Calculated properties

According to r2SCAN with HSE06's shift, amorphous Si70Mg30 oxynitride with 44% N (remark: a learned potential made the glass) has a calculated optical band gap (Tauc) of 5.37 eV and a n(633 nm) of 1.782. At the r2SCAN+rVV10 level, non-crystalline Ga30Ge14Te56 (remark: a learned potential made the glass) shows a mass density (ρ) of 5.394 g/cc, a modulus of elasticity of 30.2 GPa, a mean coordination of 3.16, an average distance between bonded atoms of 2.676 Å and an E_form of -0.191 eV atom⁻¹. At the r2SCAN with HSE06's shift level, non-crystalline Sb31As9Se60 (remark: a learned potential made the glass) shows a n(1550 nm) of 3.213. According to r2SCAN+rVV10, non-crystalline Ge5Te76Se19 (remark: a learned potential made the glass) has a mass density (ρ) of 5.443 g/cc, a modulus of elasticity of 18.6 GPa, a mean coordination of 2.32, an average distance between bonded atoms of 2.732 Å and an E_form of 0.0836 eV atom⁻¹.